Simulation summary

gaseous WHEt5, name: pentaethylhydridotungsten / binary-encounter-Bethe (BEB) theory on G0W0 levels//ωB97X-D3(BJ) (remark: not checked against measurements) / Maxwell-averaged electron ionisation rate coefficient ⟨σv⟩ at T_e = 2 eV 1.3e-15 m³/s / Maxwell-averaged electron ionisation rate coefficient ⟨σv⟩ at T_e = 3 eV 9.9e-15 m³/s / Maxwell-averaged electron ionisation rate coefficient ⟨σv⟩ at T_e = 5 eV 6e-14 m³/s / Maxwell-averaged electron ionisation rate coefficient ⟨σv⟩ at T_e = 10 eV 2.9e-13 m³/s
amorphous GaZnO_x (Ga/Zn = 2/1), 96 O atoms, pristine structure from quench run 8 / HSE06 on r2SCAN geometries (remark: such values missed their lab check; a learned potential made the glass) / overall mean magnitude of the ¹⁷O NMR quadrupolar coupling C_Q 5.01 MHz / average absolute nuclear quadrupole coupling constant (C_Q) of ¹⁷O for the 87 sites with 3-fold metal coordination 5.23 MHz / average absolute nuclear quadrupole coupling constant (C_Q) of ¹⁷O for the 7 sites with 4-fold metal coordination 2.62 MHz
gaseous NbCl5(thf), name: pentachloro(tetrahydrofuran)niobium / binary-encounter-Bethe (BEB) theory on Hartree-Fock orbitals with an ωB97M-V threshold (remark: not checked against measurements) / Maxwell-averaged electron ionisation rate coefficient ⟨σv⟩ at T_e = 2 eV 3.8e-16 m³/s / Maxwell-averaged electron ionisation rate coefficient ⟨σv⟩ at T_e = 3 eV 4.1e-15 m³/s / Maxwell-averaged electron ionisation rate coefficient ⟨σv⟩ at T_e = 5 eV 3.2e-14 m³/s / Maxwell-averaged electron ionisation rate coefficient ⟨σv⟩ at T_e = 10 eV 1.9e-13 m³/s
protolytic elimination of HCl from MoHCl3 + H2 to form MoH2Cl2 in the gas phase / PW6B95-D3(BJ)//ωB97X-D3(BJ) (remark: the same calculation in ωB97M-V missed its lab check on activation energies; the saddle lies below the separated products) / activation enthalpy at 298 K relative to the separated reactants on the triplet surface 129.2 kJ mol⁻¹
hydroxylated bixbyite In2O3(111), with 3.4 bridging OH per nm², etch step *In + *OH + HF(g) + H2O(g) → *In-F + H2O(g) + H2O(g) (HF turning OH into H2O, with H2O as the proton's relay), 1.78 nm² cell / RPBE//r2SCAN+rVV10 (remark: not checked against measurements; a higher saddle may lie on the way; includes a rearrangement after desorption; no saddle was found; the barrier from the intact adsorbed state is unknown) / overall activation energy (maximum energy rise from any state to any later state, desorption included) 0.70 eV
Al0.25Ga0.75N grown pseudomorphically on GaN(0001), Al atom (bonded to 3 N at 1.81 Å; 2.4 Å from the defect's centre; 3.4 Å into the Al0.25Ga0.75N from the interface at the N face (000-1) of GaN) at an N vacancy (charge +3; 4.1 Å into the Al0.25Ga0.75N from the interface at the N face (000-1) of GaN) in a stack / HSE06 ΔSCF (remark: atoms' shifts narrowly missed their lab check; one small model of the interface; the alloy is an ordered stand-in; the frozen core made Al's shifts 12% off in test molecules) / Al 2p CLS vs. the mean BE in the defect-free Al0.25Ga0.75N interior 1.80 eV
bond cleavage in CH3CH2I* to yield C2H5* and I* on Mo(110) with an acetylacetonate adlayer of 2.3 ligands nm⁻², 1.75 nm² cell, acac: acetylacetonate / r2SCAN+rVV10//rev-vdW-DF2 (remark: the same calculation in rev-vdW-DF2 missed its lab check on clean surfaces' barriers; the layer rearranges into a higher form than its reference, and a lower one may exist; the layer has a lower arrangement that the search missed) / E_TS − E(separately adsorbed products) 3.07 eV
Ni in Fm-3m, under uniaxial tension along [211], all other stress components relaxed / DFT (r2SCAN) / true stress at 1% elongation 2.90 GPa / true stress at 2.5% elongation 6.85 GPa / true stress at 5% elongation 12.6 GPa / true stress at 7.5% elongation 17.3 GPa
V_O in a-In-Ga-Sn-O (In:Ga:Sn = 1:1:1), E_F at the CBM, referenced to ½O2 / HSE06 (relaxed in HSE06) (remark: a learned potential made the glass; not checked against measurements; some of its traps are shallow in r2SCAN, and may ionise in a larger cell) / σ of the defect formation energy E^f over all sampled sites for q = 0 0.59 eV
gaseous SbHF2, name: difluorohydridoantimony / binary-encounter-Bethe (BEB) theory on G0W0 levels//ωB97X-D3(BJ) (remark: not checked against measurements) / Maxwell-averaged electron ionisation rate coefficient ⟨σv⟩ at T_e = 2 eV 8.1e-17 m³/s / Maxwell-averaged electron ionisation rate coefficient ⟨σv⟩ at T_e = 3 eV 8.1e-16 m³/s / Maxwell-averaged electron ionisation rate coefficient ⟨σv⟩ at T_e = 5 eV 6.3e-15 m³/s / Maxwell-averaged electron ionisation rate coefficient ⟨σv⟩ at T_e = 10 eV 3.8e-14 m³/s
MgO, N_O–V_O, q = 0, S = 1/2, approximately C_2v symmetry / r2SCAN on HSE06 geometries / spin population summed over all Mg atoms 0.72 electrons / spin population summed over all N atoms 0.06 electrons / spin population summed over all O atoms 0.21 electrons
monoclinic ZrO2 in P2_1/c, Y_Zr–H_i, charge -1, spin 1/2, about C1 symmetry, nucleus: Zr with 7 O at 2.05 to 2.29 Å, 5.7 Å from the atom with the most spin / hybrid DFT (HSE06) (remark: hardly checked against measurements for such a metal; this charge is never the stable one; much of the isotropic part may be the PAW potential's error; the isotropic part is numerically unsure by about 3 MHz; the orbital term is left out, and may be large; the isotropic part lacks core polarization) / isotropic component of the ⁹¹Zr hyperfine tensor -6.00 MHz